compound & space group & method & result & observed \\
\hline
AgNp₄O₁₂ (silver neptunium oxide) & P1̄, #2 & r²SCAN & effective mass of holes at 9° to the bc-plane normal 12 m₀; hole effective mass at 5° from [011̄] 14 m₀ & - \\
RbNiInCl₆ (rubidium nickel indium chloride) & P312, #149 & r2SCAN+U+rVV10 & hole effective mass in the ab plane 5.1 m₀; hole effective mass along [001] 49 m₀ & - \\
RbBeRhSe3 & Cmcm & r²SCAN & hole effective mass along [001] 0.75 m₀; hole effective mass along a 2.9 m₀; effective hole mass parallel to b 26 m₀ & - \\
ZrV₄S₈ (zirconium vanadium sulfide) & P6₃/mmc, #194 & r²SCAN & hole effective mass in the ab plane 2.1 m₀; hole effective mass along [001] 4.0 m₀ & - \\
ordered Cs₁.₅Rb₀.₅Po & P4̄m2, #115 & r2SCAN+rVV10 & hole effective mass in the ab plane 4.0 m₀; hole effective mass along [001] 2.2 m₀ & - \\
SrMoF₅ (strontium molybdenum fluoride) & C2/c, #15 & r2SCAN+U & hole effective mass along a 36 m₀; effective hole mass parallel to b 44 m₀ & - \\
UHSeI & R3m, #160 & r2SCAN+rVV10 & hole effective mass in the ab plane 5.0 m₀ & - \\
KZnGaCl₄ (potassium zinc gallium chloride) & P2₁/m, #11 & r2SCAN+rVV10 & hole effective mass at 5° from the normal to the ab plane 1.4 m₀; effective hole mass parallel to b 1.7 m₀; mh* (5° from a) 3.8 m₀ & - \\
KCo₂Se₃ (potassium cobalt selenide) & P2₁/m, #11 & r²SCAN & mh* (8° from c) 1.1 m₀; effective hole mass parallel to b 2.0 m₀; effective mass of holes at 8° to the bc-plane normal 9.2 m₀ & - \\
radium carbonate & Pnma, #62 & r²SCAN & effective hole mass parallel to b 2.1 m₀; hole effective mass along [001] 3.5 m₀; hole effective mass along a 27 m₀ & - \\
ordered Cs₀.₇₅Na₀.₂₅Pb & Cmcm, #63 & r²SCAN & hole effective mass along a 0.19 m₀; hole effective mass along [001] 3.1 m₀; effective hole mass parallel to b 12 m₀ & - \\
PSe & C2/m & r2SCAN+rVV10 & hole effective mass at 19° from the normal to the ab plane 0.47 m₀; effective hole mass parallel to b 0.79 m₀; mh* (19° from a) 1.5 m₀ & - \\
GdScH₂Br₄ & P6̄m2, #187 & r2SCAN+rVV10 & hole effective mass in the ab plane 2.1 m₀; hole effective mass along [001] 5.8 m₀ & - \\
cobalt disulfide & Pnma, #62 & r²SCAN & effective hole mass parallel to b 2.5 m₀; hole effective mass along [001] 3.0 m₀; hole effective mass along a 3.7 m₀ & - \\
ScTaVO₆ (scandium tantalum vanadium oxide) & P4₂nm, #102 & r2SCAN+U & hole effective mass in the ab plane 4.6 m₀; hole effective mass along [001] 33 m₀ & - \\
Nd₅O₄(TeO₃)₂Cl₃ & C2/m, #12 & r²SCAN & effective hole mass parallel to b 0.81 m₀; hole effective mass along a 14 m₀ & - \\
HgIrF₆ (mercury iridium fluoride) & R3̄, #148 & r²SCAN & hole effective mass in the ab plane 5.9 m₀; hole effective mass along [001] 5.8 m₀ & - \\
LiPuHfS₄ (lithium plutonium hafnium sulfide) & Imma, #74 & r²SCAN & hole effective mass along a 3.8 m₀; hole effective mass along [001] 6.6 m₀; effective hole mass parallel to b 11 m₀ & - \\
C₁₄H₁₂N₂O & P1̄, #2 & r2SCAN+rVV10 & mh* (4° from a) 3.7 m₀; hole effective mass perpendicular to the ab plane 22 m₀; hole effective mass at 4° from the normal to the ac plane 29 m₀ & - \\
Sc₂NiPtSb₂ (scandium nickel platinum antimonide) & Pm, #6 & r²SCAN & effective hole mass parallel to b 0.30 m₀; effective mass of holes normal to the (100) plane 0.38 m₀; hole effective mass along [001] 0.70 m₀ & - \\
Ti2Sn(PO4)3 & R-3c & r2SCAN+U & hole effective mass in the ab plane 28 m₀; hole effective mass along [001] 2.8 m₀ & - \\
Ca₂PtPuO₆ (calcium platinum plutonium oxide) & C2/m, #12 & r²SCAN & hole effective mass along [001] 1.6 m₀; effective hole mass parallel to b 1.8 m₀ & - \\
Ca6Co3RhO12 & P-1 & r2SCAN+U & hole effective mass at 21° from [111] 3.4 m₀; hole effective mass at 12° from [11̄1] 5.2 m₀; hole effective mass at 12° from [101̄] 8.2 m₀ & - \\
BaAl2O4 & Pnma & r²SCAN & hole effective mass along [001] 3.5 m₀; hole effective mass along a 3.9 m₀; effective hole mass parallel to b 7.3 m₀ & - \\
NpBr₃F & Ima2, #46 & r2SCAN+rVV10 & hole effective mass along a 1.7 m₀; effective hole mass parallel to b 5.4 m₀; hole effective mass along [001] 12 m₀ & - \\
BaCuTiSe3 & Cmcm & r²SCAN & hole effective mass along a 1.3 m₀; hole effective mass along [001] 5.3 m₀; effective hole mass parallel to b 16 m₀ & - \\
TiO2 & Pnma & r²SCAN & effective hole mass parallel to b 1.9 m₀; hole effective mass along [001] 4.0 m₀; hole effective mass along a 7.5 m₀ & TiO2 (anatase, I41/amd): hole mass 0.8 m_e \\
C20H28Cd3N2O20 & P-1 & r2SCAN+rVV10 & mh* (2° from c) 3.7 m₀; hole effective mass at 12° from the normal to the ac plane 17 m₀ & - \\
MnIn₃O₆ (manganese indium oxide) & R3̄, #148 & r2SCAN+U & hole effective mass in the ab plane 4.8 m₀; hole effective mass along [001] 12 m₀ & - \\
CaCm2S4 & I-42d & r²SCAN & hole effective mass in the ab plane 0.43 m₀; hole effective mass along [001] 2.9 m₀ & - \\
HgCdCl2 & R-3m & r2SCAN+rVV10 & hole effective mass in the ab plane 0.56 m₀ & - \\
GdErCl₆ (gadolinium erbium chloride) & C2, #5 & r2SCAN+rVV10 & hole effective mass at 3° from the normal to the ab plane 0.83 m₀; mh* (3° from a) 4.0 m₀; effective hole mass parallel to b 4.1 m₀ & - \\